Calculated properties

Q: What does HSE06, as a correction to r2SCAN+rVV10 give for the (100) surface of SrYScTe4 (space group Pnma) (against: water)?
A: The ionization energy (HSE06) is 4.46 eV and the HSE06 electron affinity is 3.41 eV.

Task: estimate the r2SCAN result for the (110) surface of LiBiMgO4 (space group Imma).
Answer: specific surface energy 0.93 J/m2

Q: What does r2SCAN give for monoclinic VP2 (space group No. 12)?
A: The average volume per atom is 13.6 Å3/atom.

Task: estimate the r2SCAN result for hexagonal La5Pb3C (space group No. 193) (remark: the magnetic order is undecided).
Answer: magnetization M 0.12 μ_B/atom